DFT results

When C4H7BrClNS2 (Cc, monoclinic) is calculated with HSE06+D3, the average volume per atom is 13.3 Å³ per atom. We ran HSE06 on La4CoBiSb (Amm2, orthorhombic) (under uniaxial strain of +1.5% in the [100] direction) and found that its average volume per atom is 30.4 Å³ per atom. When CdGa2GeAs4 (I-42m) is calculated with PET-OMat-S+D3(BJ) (machine-learned potential), the average volume per atom is 24.1 Å³ per atom. When Ba4Hf3O10 (I4/mmm, tetragonal) (under uniaxial strain of -1% in the [001] direction) is calculated with r2SCAN, the average volume per atom is 15.2 Å³ per atom.